Calculated properties

optB88-vdW gives a neutral Re vacancy defect in cubic double perovskite Ba₂ZnReO₆ (40-atom cell) (remark: doubtful: the moment doesn't fit the electron count, so bands are partly filled on this k-mesh) a total spin magnetic moment of the cell of 0.666 Bohr magnetons and a maximum local spin moment of 0.056 Bohr magnetons.

r²SCAN+rVV10 predicts that Hg at the Cu position (site 2 of 3) in ordered CuGa₀.₅Al₀.₅O₂ in Imm2, no. 44 (1 in 8) has a total spin magnetic moment of the cell of 1 Bohr magnetons and a maximum local spin moment of 0.179 Bohr magnetons.

r²SCAN+D3(BJ) gives Si at the As position in Al6 As1 N5 in R3, no. 146 (1 in 4) a total spin magnetic moment of the cell of 1 Bohr magnetons and a maximum local spin moment of 0.237 Bohr magnetons.

r²SCAN+rVV10 gives O substituting for F (next to 2 Li and 2 Mn) in Li2MnF5 in P-1 (1 in 20) a total spin magnetic moment of the cell of 1 Bohr magnetons and a maximum local spin moment of 3.420 Bohr magnetons.